With r2SCAN on r2SCAN+rVV10 geometries, we obtain for a polar o-phase (Pca21) ZrO2 (001) film with 6 layers of metal ions and vacuum on both sides (polar direction [001], HCl taken up on top and bottom (2 each per 27 Å² cell), faces identified by the polarization of the freshly cut slab) (remark: not checked against measurements; the film left that phase as it relaxed, and what it became depends on the search; rough, as the bare film leaves this phase) a ΔE_ads per HCl vs. the bare slab (exothermic if negative) of -1.351 eV.
Calculations on a polar o-phase (Pca21) Hf0.5Zr0.5O2 (011) film with 8 layers of metal ions and vacuum on both sides (polar axis ∥ c, Hf–Zr alternating planes, -1.5% biaxial strain, 1(OH⁻ on +P face + H⁺ on −P face) per 36 Å²) with HSE06 on r2SCAN+rVV10 geometries (remark: not checked against measurements; the bare film is only metastable) yield a H2O uptake energy of the bare film, normalised to the number of charge pairs placed on its faces (negative if favourable) of -2.885 eV.